ScZrFe3Ru (R3m), double counting: fixed, bands: r2scan, kelvin: 600 | r2SCAN+DMFT at 600 K with a fixed double counting, paramagnetic | paramagnetic DMFT band gap 0.0 eV | maximum single-axis long-lived local moment of the paramagnetic phase from DMFT 0.77 μ_B | max. local √⟨m_z²⟩ (DMFT) 1.94 μ_B
trigonal Zn₃MoO₅ (P3, no. 143) | r2SCAN | net spin moment 0.00 μB per atom